Computed values

Be2 Ca1 N2 (P4/mbm) by r2SCAN meta-GGA -> compression modulus 120 GPa
C1 La3 Sn1(1 0 2) (Pnma) by r2SCAN meta-GGA -> specific surface energy 0.83 J/m²